Formula & Symmetry & Method & Volume [Å³/atom] \\
\hline
CdZnK$_{2}$O$_{3}$ & P2$_{1}$ & MACE-MPA-0 (machine-learned potential) & 17.4 \\